| formula | symmetry | case | functional | remark | result |
|---|---|---|---|---|---|
| gaseous BeO | - | name: beryllium monoxide | ωB97X-D3(BJ) | - | Be Hirshfeld charge 0.60 e; O Hirshfeld charge -0.60 e |
| tetragonal barium metatitanate | - | point defect Ga_Ba, with the pure elements as reservoirs | r²SCAN with HSE06 band edges | the perfect host is probably unstable at 0 K; not checked against measurements | formation energy for EF in the middle of the band gap 4.20 eV; most stable charge state with the Fermi level at midgap 1 e |
| IrAl | Pm-3m, cubic | randomly placed Ir atoms on Al sites, 6.1 per 100 lattice sites, or 12% of the Al sites | r²SCAN on PBEsol geometries | a cell changed shape, which a film might not allow | g(EF), electronic density of states per atom at the Fermi level 0.32 states/(eV atom) |
| beta-MoB | Cmcm | (010) top surface, current in that plane and perpendicular to [001], single crystal with fully diffuse surfaces | r²SCAN + a Boltzmann size-effect model | not checked against measurements; its bulk resistivity comes from a calculation that missed its lab check | square-wire resistivity at 295 K and 5 nm linewidth 38.0 μΩ-cm; square-wire resistivity at 295 K and 10 nm linewidth 26.8 μΩ-cm; square-wire resistivity at 295 K and 20 nm linewidth 21.3 μΩ-cm |